Calculated properties

According to r²SCAN, LiBF4 in Cmcm has an electronic permittivity of 1.86.
According to r²SCAN, SrBiO3 in R3 has an electronic permittivity of 7.06, a lowest optical vibration at Γ of 90 cm⁻¹, a highest vibration at Γ, with the longitudinal shift of 545 cm⁻¹ and a mean frequency of the polar vibrations of 145 cm⁻¹.
At the r²SCAN level, potassium tetraperoxoniobate in I-42m shows an electronic permittivity of 2.66, a lowest optical vibration at Γ of 44 cm⁻¹, a highest vibration at Γ, with the longitudinal shift of 911 cm⁻¹ and a mean frequency of the polar vibrations of 56 cm⁻¹.
According to r²SCAN, Tl2Zr(PO4)2 in P-3 has an electronic permittivity of 3.24, a lowest optical vibration of 40 cm⁻¹, a highest vibration at Γ, with the longitudinal shift of 1148 cm⁻¹, a largest principal refractive index of 1.81 and a largest principal Born charge of Zr of 5.92 e.
At the r²SCAN level, Rb2LiGaF6 in P4/mmm shows an electronic permittivity of 2.17, a lowest optical vibration at Γ of -31 cm⁻¹ and a highest vibration at Γ, with the longitudinal shift of 555 cm⁻¹.
At the HSE06 level, LiBiS2 in Fd-3m shows an electronic permittivity of 8.44, a lowest optical vibration at Γ of 35 cm⁻¹, a highest vibration at Γ, with the longitudinal shift of 310 cm⁻¹ and a mean frequency of the polar vibrations of 39 cm⁻¹.
According to r²SCAN, Cs2Na2ZrTe4 in C222 has an electronic permittivity of 4.09.
At the r²SCAN level, NaLi(BF4)2 in P-4 shows an electronic permittivity of 1.54.
At the r²SCAN level, NbO2(ClO2) in Cc shows an electronic permittivity of 4.10.
According to r²SCAN, gold oxychloride in P2_1/c has an electronic permittivity of 6.24.
At the r²SCAN level, paraelectric hexagonal YGaO3 shows an electronic permittivity of 3.90, a lowest optical vibration at Γ of 105 cm⁻¹, a highest vibration at Γ, with the longitudinal shift of 732 cm⁻¹ and a mean frequency of the polar vibrations of 156 cm⁻¹.
At the PBEsol level, Be2Os(CN)6 in Immm shows an electronic permittivity of 2.86, a lowest optical vibration at Γ of 64 cm⁻¹, a highest vibration at Γ, with the longitudinal shift of 2226 cm⁻¹, a total width of the hyperbolic ranges of 416 cm⁻¹ and a lowest polar vibration of 202 cm⁻¹.